DFT results

NiPdCu4Zn6 [I4/mmm] by r2SCAN (remark: doubtful: the cell and its end members may not have kept one structure) => formation energy referenced to the P4/mmm phases of NiCu$_2$Zn$_3$ and PdCu$_2$Zn$_3$ 10.96 meV/atom